Compound & Symmetry & Method & Enthalpy of formation [eV atom⁻¹] \\
\hline
orthorhombic cobalt(III) oxide hydroxide (CoO(OH)) & Pnma, no. 62 & r2SCAN+U & -1.17 \\